* lithium magnesium silicide (Li₃MgSi₄) (space group P4₁, #76): r2SCAN width of the hyperbolic range of photon energy 0.00 eV, chroma C* 2, lightness L* 79, redness a* -1, yellowness b* 2, least plasma energy over polarisations 2.72 eV
* copper zinc sulfide (CuZnS₂) (space group R3m, #160): r2SCAN width of the hyperbolic range of photon energy 0.29 eV, chroma C* 7, lightness L* 51, redness a* -3, yellowness b* -7, least plasma energy over polarisations 0.10 eV
* bismuth titanium oxide (Bi₃TiO₇) (space group C222₁, #20): r2SCAN width of the hyperbolic range of photon energy 0.10 eV, chroma C* 6, lightness L* 50, redness a* 1, yellowness b* -6, least plasma energy over polarisations 1.20 eV
* palladium tin silicide (Pd₅SnSi) (space group P4/mmm, #123): r2SCAN width of the hyperbolic range of photon energy 0.00 eV, chroma C* 4, lightness L* 82, redness a* -1, yellowness b* 4, least plasma energy over polarisations 3.50 eV
* AgPd₂Al₅O₁₀H₂ (space group R3̄m, #166): r2SCAN width of the hyperbolic range of photon energy 0.66 eV, chroma C* 2, lightness L* 42, yellowness b* -2, least plasma energy over polarisations 0.00 eV, share of sunlight that a flat surface absorbs 76 %
* CuW2O6 (space group R32): r2SCAN width of the hyperbolic range of photon energy 0.00 eV, chroma C* 17, lightness L* 56, redness a* 0.00, yellowness b* 17, least plasma energy over polarisations 3.93 eV
* magnesium titanium nitride (MgTi₃N₄) (space group Cmmm, #65): r2SCAN width of the hyperbolic range of photon energy 0.00 eV, chroma C* 11, lightness L* 51, redness a* 1, yellowness b* -11, least plasma energy over polarisations 4.97 eV
* Pt2Ga3Ge (space group Pnma): r2SCAN width of the hyperbolic range of photon energy 0.00 eV, chroma C* 14, lightness L* 81, redness a* 5, yellowness b* 13, least plasma energy over polarisations 6.04 eV
* hcp Al (space group P63/mmc): r2SCAN width of the hyperbolic range of photon energy 0.00 eV, chroma C* 0.0, lightness L* 98, redness a* 0.00, yellowness b* 0.0, least plasma energy over polarisations 12.44 eV
* Tl3TaS2 (space group R3m): r2SCAN+rVV10 width of the hyperbolic range of photon energy 0.26 eV, chroma C* 8, lightness L* 78, redness a* 0.00, yellowness b* 8, least plasma energy over polarisations 2.47 eV
* Nb4N5 (space group I4/m): r2SCAN width of the hyperbolic range of photon energy 0.67 eV, chroma C* 20, lightness L* 82, redness a* -1, yellowness b* 20, least plasma energy over polarisations 2.88 eV
* B2 LiHg: r2SCAN+rVV10 width of the hyperbolic range of photon energy 0.00 eV, chroma C* 3, lightness L* 90, redness a* 1, yellowness b* -3, least plasma energy over polarisations 8.53 eV
* titanium tungsten nitride (TiW₃N₆) (space group P6₃/mcm, #193): r2SCAN width of the hyperbolic range of photon energy 0.00 eV, chroma C* 6, lightness L* 67, redness a* -1, yellowness b* -6, share of sunlight that a flat surface absorbs 63 %
* AsSe (space group Cmcm): r2SCAN width of the hyperbolic range of photon energy 1.01 eV, chroma C* 8, lightness L* 89, redness a* 4, yellowness b* 6, least plasma energy over polarisations 5.31 eV
* osmium iridium aluminum germanide (OsIr₂Al₂Ge₅) (space group I4/mmm, #139): r2SCAN width of the hyperbolic range of photon energy 0.00 eV, chroma C* 5, lightness L* 68, redness a* 4, yellowness b* -2, least plasma energy over polarisations 2.71 eV
* Y₂Sc₄SiS₅ (space group C2/m, #12): r2SCAN width of the hyperbolic range of photon energy 0.00 eV, chroma C* 12, lightness L* 55, redness a* -7, yellowness b* -10, least plasma energy over polarisations 4.23 eV
* Y₄P₂S (space group R3̄m, #166): r2SCAN width of the hyperbolic range of photon energy 0.00 eV, chroma C* 14, lightness L* 62, redness a* 12, yellowness b* 7, least plasma energy over polarisations 1.58 eV
* thulium magnesium sulfide (TmMgS₂) (space group Fd3̄m, #227): r2SCAN width of the hyperbolic range of photon energy 0.00 eV, chroma C* 6, lightness L* 45, redness a* -3, yellowness b* 5, least plasma energy over polarisations 3.74 eV
* Ca₃Ni₂Ga₃ intermetallic (space group Cmcm, #63): r2SCAN width of the hyperbolic range of photon energy 0.00 eV, chroma C* 5, lightness L* 81, redness a* -1, yellowness b* 5, least plasma energy over polarisations 1.54 eV
* Ti₈O₅N₃F₈ (space group Pmmm, #47): r2SCAN width of the hyperbolic range of photon energy 0.45 eV, chroma C* 16, lightness L* 46, redness a* 13, yellowness b* 9, least plasma energy over polarisations 2.31 eV
* scandium indium oxide (ScInO) (space group R3̄m, #166): r2SCAN width of the hyperbolic range of photon energy 0.64 eV, chroma C* 6, lightness L* 79, redness a* 3, yellowness b* -5, least plasma energy over polarisations 1.62 eV
* LaSb₉As (space group P4/nmm, #129): r2SCAN+rVV10 width of the hyperbolic range of photon energy 0.00 eV, chroma C* 3, lightness L* 96, redness a* -1, yellowness b* 2, least plasma energy over polarisations 4.91 eV
* SrMg₃Ag₂ intermetallic (space group P6/mmm, #191): r2SCAN width of the hyperbolic range of photon energy 0.00 eV, chroma C* 5, lightness L* 90, redness a* -1, yellowness b* 5, least plasma energy over polarisations 5.24 eV
* hexagonal GST: r2SCAN+D4 width of the hyperbolic range of photon energy 0.00 eV, chroma C* 1, lightness L* 87, redness a* -1, yellowness b* -1, share of sunlight that a flat surface absorbs 35 %
* CoNi₂Pt₂ intermetallic (space group C2/m, #12): r2SCAN+rVV10 width of the hyperbolic range of photon energy 0.00 eV, chroma C* 2, lightness L* 86, redness a* -1, yellowness b* 2, least plasma energy over polarisations 5.45 eV
* titanium vanadium silicide (TiVSi₄) (space group F222, #22): r2SCAN width of the hyperbolic range of photon energy 0.00 eV, chroma C* 4, lightness L* 76, redness a* 0.00, yellowness b* 4, least plasma energy over polarisations 3.81 eV
* HfSn3S6 (space group R3m): r2SCAN+rVV10 width of the hyperbolic range of photon energy 0.36 eV, chroma C* 7, lightness L* 57, redness a* 4, yellowness b* -6, least plasma energy over polarisations 0.23 eV
* Zr5C4Cl2 (space group P-3m1): r2SCAN width of the hyperbolic range of photon energy 0.00 eV, chroma C* 14, lightness L* 63, redness a* -11, yellowness b* -8, least plasma energy over polarisations 0.99 eV
* hexagonal tungsten carbide: r2SCAN width of the hyperbolic range of photon energy 0.00 eV, chroma C* 4, lightness L* 72, redness a* 0.00, yellowness b* -4, least plasma energy over polarisations 3.09 eV
* palladium sulfide (Pd₁₆S₇) (space group I4̄3m, #217): r2SCAN width of the hyperbolic range of photon energy 0.00 eV, chroma C* 8, lightness L* 73, redness a* -2, yellowness b* 7, least plasma energy over polarisations 1.89 eV
* Hg₂In₃ intermetallic (space group I4̄3d, #220): r2SCAN width of the hyperbolic range of photon energy 0.00 eV, chroma C* 1, lightness L* 93, redness a* 0.00, yellowness b* 1, least plasma energy over polarisations 3.60 eV
* Sc₄SbSeI₄ (space group P2/m, #10): r2SCAN width of the hyperbolic range of photon energy 0.79 eV, chroma C* 16, lightness L* 48, redness a* 16, yellowness b* 2, least plasma energy over polarisations 0.51 eV